DFT results

When tetragonal Ir12VHf3 (space group P4/mmm) is calculated with r2SCAN meta-GGA, the C11 is 477 GPa, the C12 is 228 GPa, the C13 is 228 GPa, the C33 is 474 GPa, the C44 is 229 GPa and the C66 is 239 GPa.

We ran r2SCAN+U+rVV10 on monoclinic VMnKBr6 (space group C2/c) and found that its 300 K effective density of valence-band states NV is 3.2e+20 cm^-3, its E(VB) − E(VB−1) in the spin channel of the valence-band maximum is 0.00 eV and its depth of the opposite-spin valence-band top below the VBM is 0.70 eV.

We ran r2SCAN meta-GGA on orthorhombic ZnRu4P2 (space group Pnma) and found that its Ru 4d orbital occupancy per atom is 7.4, its DOS-weighted average of E − EF over occupied Ru 4d states is -3.17 eV, its Zn 3d orbital occupancy per atom is 10, its DOS-weighted average of E − EF over occupied Zn 3d states is -7.70 eV, its P 3p orbital occupancy per atom is 3.3 and its DOS-weighted average of E − EF over occupied P 3p states is -6.03 eV.

When monoclinic AuAgC4S4O12F12 (space group C2/c) is calculated with r2SCAN+rVV10, the volume per atom is 12.9 Å3/atom.